compound	space group	system	method	remark	result
rhombohedral GaInZnO4	R3m	Pt-for-In substitution, ordered cell, q = +1, no phonon-electron scattering, n_def = 1e20 cm⁻³, isotropic average	r2SCAN + T-matrix and Boltzmann transport	this method missed its lab check on dopants that give free carriers; the defect's scattering is probably a little low; the real, disordered material conducts heat much less well	κL (300 K, boundary MFP 20 nm) 5.38 W/(m K); κL (300 K, boundary MFP 100 nm) 9.44 W/(m K); κL (300 K, boundary MFP 1000 nm) 15.9 W/(m K)
sapphire (Al2O3)	-	Sc-for-Al substitution, defect charge q = 0, n_def = 1 × 10^20 cm^-3, orientation-averaged	PBEsol (partly with r2SCAN force constants) + T-matrix and Boltzmann transport	the same calculation in r2SCAN missed its lab check	κ_lat at 300 K with the defects modeled as pure mass disorder 35.1 W/(m K); κ_lat at 300 K with the defect modeled as a pure force-constant perturbation 33.5 W/(m K)
C	Fd-3m	Br on C's site, charge +1, no free-carrier scattering	HSE06 (partly with r2SCAN force constants) + T-matrix and Boltzmann transport	the same calculation in r2SCAN missed its lab check on dopants that give free carriers; from a small supercell, whose images affect the defect strongly; the force constants are rough	κph (T = 300 K, n_def = 1 × 10¹⁷ cm⁻³) 2570 W/(m K); κL at 300 K with 1 × 10¹⁸ defects/cm³ 2300 W/(m K); lattice thermal conductivity κl (300 K, 1e19 defects/cm³) 1400 W/(m K); lattice heat conductivity for 1 × 10²⁰ defects per cubic centimetre at 300 K 446 W/(m K)
4H-SiC	P6_3mc	Pd-for-Si substitution, 4H polytype, hexagonal silicon site, q = -1, 3 unpaired spins, without phonon-carrier scattering, defect density 1e20 cm⁻³, orientation-averaged	r2SCAN + T-matrix and Boltzmann transport	this method missed its lab check on dopants that give free carriers; the defect's scattering is probably a little low; leaves out scattering by the defect's spin or reorientation	κL (300 K, boundary MFP 20 nm) 25.0 W/(m K); κL (300 K, boundary MFP 100 nm) 52.8 W/(m K); κL (300 K, boundary MFP 1000 nm) 85.6 W/(m K)
zincblende AlP	F-43m	Cu-for-Al substitution, charge state -2, free-carrier scattering neglected	PBEsol (partly with r2SCAN force constants) + T-matrix and Boltzmann transport	the same calculation in r2SCAN missed its lab check on dopants that give free carriers; the defect's scattering is probably a little low	κph (T = 300 K, n_def = 1 × 10¹⁷ cm⁻³) 82.5 W/(m K); κL at 300 K with 1 × 10¹⁸ defects/cm³ 81.0 W/(m K); lattice thermal conductivity κl (300 K, 1e19 defects/cm³) 71.3 W/(m K); lattice heat conductivity for 1 × 10²⁰ defects per cubic centimetre at 300 K 44.4 W/(m K); lattice thermal conductivity κL (300 K, 1e21 defects/cm³) 18.9 W/(m K)
wurtzite AlN	P6_3mc	Ni-for-Al substitution, neutral defect with 3 unpaired electrons, directionally averaged	HSE06 (partly with r2SCAN force constants) + T-matrix and Boltzmann transport	the same calculation in r2SCAN missed its lab check; leaves out scattering by the defect's spin or reorientation	κph (T = 300 K, n_def = 1 × 10¹⁷ cm⁻³) 340 W/(m K); κL at 300 K with 1 × 10¹⁸ defects/cm³ 335 W/(m K); lattice thermal conductivity κl (300 K, 1e19 defects/cm³) 299 W/(m K); lattice heat conductivity for 1 × 10²⁰ defects per cubic centimetre at 300 K 188 W/(m K); lattice thermal conductivity κL (300 K, 1e21 defects/cm³) 77.3 W/(m K)